Simulation summary

| Compound | Space group | Case | Functional | Remark | Result |
|---|---|---|---|---|---|
| VMo2TaS8 | P3m1, No. 156 | neutral S monovacancy (v_S) (site 6 of 8), 36-atom simulation cell, with respect to the elemental phases | PET-OMat-S (machine-learned potential) | doubtful: it includes the strain energy of another functional's geometry | formation energy E_f 2.43 eV |
| NiCu5Al4 | P3m1, No. 156 | Si substituting for Al (SiAl) (site 1 of 4), with 6.25% silicon | r2SCAN | doubtful | total spin moment ms of the cell 1.449 μB |
| NiAu | - | (001)-oriented slab, ca. 14 Å thick | PBEsol | - | net magnetization 0.26 Bohr magnetons per atom |
| Tl4PbTe3 | I4/mcm, No. 140 | Sb substituting for Te (SbTe) (8-fold site), 1/12 substitution | WC | doubtful | energy of substitution 1.11 eV |
| MgSn4ZnO6 | - | neutral Zn-on-Sn antisite (ZnSn) (site 2 of 4) in a sheet, 36-atom simulation cell, with respect to the elemental phases | r2SCAN | - | formation energy E_f 0.27 eV |
| K8Na3Tl13 | R-3m | - | r²SCAN+SOC | - | formation energy -0.24 eV atom⁻¹ |
| Sc2AgZn | P4/mmm, No. 123 | - | HSEsol | - | DOS within ~0.4 eV of EF 0.526 states/eV per atom |
| Ag3Cu7 | P4/mmm | (110) surface, 8.0 Å film | HSE12s | doubtful: it includes the strain energy of another functional's geometry | γ_surf 1.03 J m-2 |
| IrNi5 | Cm, No. 8 | - | r2SCAN | without LO-TO splitting | ω_max(Γ) 281 cm-1 |
| NiGaO3 | - | (001) film, about 9 Å thick ({0001} on the underlying hexagonal axes), with Sc for the outermost Ga | PBEsol+DMFT | - | maximum long-time d-shell magnetic moment in the paramagnetic phase 1.702 μB; max. instantaneous d moment 1.800 μB |
| Pt7Ag6 | R-3m, No. 166 | (10-11) slab, d_slab = 4.5 Å | LDA | doubtful: it includes the strain energy of another functional's geometry | γ_surf 1.98 J m-2 |
| HfZrCTe | P6_3mc, No. 186 | I substituting for Te (ITe), 1/8 substitution | r2SCAN | - | a-axis lattice constant 3.544 Å; lattice parameter c 13.22 Å; average distance from the dopant site to its 6 nearest neighbors 3.009 Å; volume change per atom 0.490 % |